Formula  Symmetry  Case  Method  Result
monoclinic Ta₂PdSe₆  C2/m  substitutional Bi impurity at the Se site (site 2 of 3), 1-in-18 replacement  rev-vdW-DF2  density of electronic states g(E) within roughly 0.4 eV on either side of the Fermi level 0.292 states/eV per atom
tetragonal BaPd₄Bi₂  P4₂/mnm  substitutional Pb impurity at the Bi site, 1-in-8 replacement  r²SCAN  density of electronic states g(E) within roughly 0.4 eV on either side of the Fermi level 0.531 states/eV per atom
Zr2AuGe2  P4/mbm  Hf substituting for Zr, 1 in 12  OFR2  density of electronic states g(E) within roughly 0.4 eV on either side of the Fermi level 0.415 states/eV per atom
Ti4Co7Ge6  Im-3m  -  HSE06  density of electronic states g(E) within roughly 0.4 eV on either side of the Fermi level 0.616 states/eV per atom
trigonal AgCuAl₂  P3m1  substitutional Ga impurity at the Al site (next to 3 Ag and 9 Al), 1-in-18 replacement  HSE06  density of electronic states g(E) within roughly 0.4 eV on either side of the Fermi level 0.244 states/eV per atom
hexagonal CaMg₁₄Hf  P6̄m2  substitutional Sn impurity at the Mg site (next to 2 Ca and 10 Mg), 1-in-28 replacement  optPBE-vdW  density of electronic states g(E) within roughly 0.4 eV on either side of the Fermi level 0.538 states/eV per atom
rhombohedral Sr₆Ga₅N  R3̄c  substitutional Fe impurity at the Ga site (3-fold site), 1-in-10 replacement  r²SCAN  density of electronic states g(E) within roughly 0.4 eV on either side of the Fermi level 0.366 states/eV per atom; spin polarization near EF -26.63 %; M_tot per cell 1.166 μB; highest spin moment of any atom 3.021 μB
orthorhombic Sr₂Au₃CuGa₄  C222  neutral interstitial Cu, simulation box of 30 atoms  vdW-DF2  density of electronic states g(E) within roughly 0.4 eV on either side of the Fermi level 0.420 states/eV per atom
tetragonal Ir₂Rh  P4/mmm  neutral vacant Ir site (next to 12 Ir), simulation box of 54 atoms  PBEsol  density of electronic states g(E) within roughly 0.4 eV on either side of the Fermi level 1.075 states/eV per atom
tetragonal RhSn₂  I4/mcm  substitutional As impurity at the Sn site, with 25% arsenic  HSE06  density of electronic states g(E) within roughly 0.4 eV on either side of the Fermi level 0.360 states/eV per atom
tetragonal Y₅Zn₂Bi  I4/mcm  substitutional Li impurity at the Zn site, 1-in-8 replacement  BEEF-vdW  density of electronic states g(E) within roughly 0.4 eV on either side of the Fermi level 1.016 states/eV per atom
tetragonal MgNi₂P₂  I4/mmm  substitutional Co impurity at the Ni site, 1-in-10 replacement  MS-PBEl  density of electronic states g(E) within roughly 0.4 eV on either side of the Fermi level 0.444 states/eV per atom
tetragonal Pd₆AgSb  P4/mmm  substitutional Cd impurity at the Ag site, 1-in-4 replacement  LDA  density of electronic states g(E) within roughly 0.4 eV on either side of the Fermi level 0.771 states/eV per atom
MgIn2Bi  P4/mmm  neutral Bi vacancy, 32-atom cell  HSE12s  density of electronic states g(E) within roughly 0.4 eV on either side of the Fermi level 0.435 states/eV per atom
tetragonal NbIrCo₂  P4/mmm  substitutional Fe impurity at the Co site, 1-in-16 replacement  r²SCAN  density of electronic states g(E) within roughly 0.4 eV on either side of the Fermi level 0.679 states/eV per atom; spin polarization near EF -56.48 %; highest spin moment of any atom 2.476 μB
monoclinic Ga₅AlN₂As₄  Cm  substitutional C impurity at the N site (site 1 of 2), 1-in-6 replacement  r²SCAN  density of electronic states g(E) within roughly 0.4 eV on either side of the Fermi level 0.117 states/eV per atom